Simulation summary

We ran HSE06 hybrid DFT on the ScFeAl$_2$(110) surface (P4/mmm) (6.2 Å film) and found that its work function Φ is 3.66 eV.
We ran r2SCAN meta-GGA on the RuRh$_4$(10-11) surface (R-3m) (9.2 Å film) and found that its work function Φ is 4.79 eV.
When the Pd$_3$NiSb$_8$(0001) surface (R-3) (7.4 Å film) is calculated with DFT-LDA, the work function Φ is 4.75 eV.
We ran AM05 on the (010) surface of La3SnSb2 (Immm) (9.7 Å film) and found that its work function Φ is 3.67 eV.
When a (10-10)-oriented slab of HfAgZn (about 13 Å thick (on the ordered crystal's own axes), with Cd for the outermost Ag) is calculated with DFT (PBEsol), the work function Φ is 4.34 eV.
When a sheet of VSn3SSe7 (Pm) (1 layer) is calculated with rVV10, the work function Φ is 5.67 eV.
We ran optB88-vdW on a (110)-oriented slab of BaSr$_2$Zn (about 8 Å thick (on the ordered crystal's own axes), with K for the outermost Ba) and found that its work function Φ is 1.35 eV.
We ran optPBE-vdW on the (11-20) surface of In3GaN4 (R-3m) (8.0 Å film) and found that its work function Φ is 4.70 eV.
When the (110) surface of Au5Ag4Zn4 (I4/m) (21.3 Å film) is calculated with HSE06 hybrid DFT, the work function Φ is 3.99 eV.
We ran DFT (PBEsol) on the Au$_4$Ag$_3$Al(110) surface (P4/mmm) (8.4 Å film) and found that its work function Φ is 4.72 eV.
When the V$_7$Cr(100) surface (I4/mmm) (8.3 Å film) is calculated with vdW-DF-C09, the work function Φ is 4.47 eV.
We ran r2SCAN meta-GGA on the (100) surface of LaPd2SbP (P4/nmm) (8.9 Å film) and found that its work function Φ is 4.15 eV.
We ran PBEsol+SOC on the (001) surface of AmP (Fm-3m) (11.2 Å film) and found that its work function Φ is 3.67 eV.
We ran r2SCAN meta-GGA on the CoPtCu$_2$(100) surface (I4/mmm) (7.3 Å film) and found that its work function Φ is 4.71 eV.
We ran r2SCAN meta-GGA on a (100)-oriented slab of BaMgGa$_3$ (about 14 Å thick) and found that its work function Φ is 3.42 eV.
We ran SCAN+rVV10 on the Rh$_3$Sn(111) surface (Pm-3m) (11.3 Å film) and found that its work function Φ is 4.79 eV.